Task: estimate the r²SCAN+rVV10 result for the reaction Ga-O + H2O → Ga-OH + H-O of one molecule with one Ga-O bond in Ga$_{2}$O$_{3}$ in the amorphous state (at one 1.79 Å bond picked for a low product, with the attacked Ga bonded to 4 O, and the leaving O to 2 Ga at an angle of 103° to the bond, with the molecule beside it, before it reacts) (remark: a learned potential made the glass; other bonds change too).
Answer: r(Ga_attacked–O_leaving) 1.83 Å, interatomic distance from the attacked Ga center to the O of the reacting molecule 3.29 Å, distance of the transferred hydrogen atom from the molecule's oxygen atom 1.08 Å and distance d(O–H) between the leaving and transferred atoms 1.41 Å

Task: estimate the r²SCAN+rVV10 result for the reaction Ga-O + HF → Ga-F + H-O of one molecule with one Ga-O bond in amorphous InGaZnO4 (at one 1.9 Å bond picked as typical, with the attacked Ga bonded to 5 O, and the leaving O to 1 Ga and 3 In at angles of 95°, 97° and 134° to the bond, in the product) (remark: a learned potential made the glass; other bonds change too; the molecule falls apart with no barrier; the attacked bond doesn't fully break).
Answer: r(Ga_attacked–O_leaving) 2.01 Å, interatomic distance from the attacked Ga center to the F of the reacting molecule 2.07 Å, distance of the transferred hydrogen atom from the molecule's fluorine atom 3.41 Å and distance d(O–H) between the leaving and transferred atoms 1.02 Å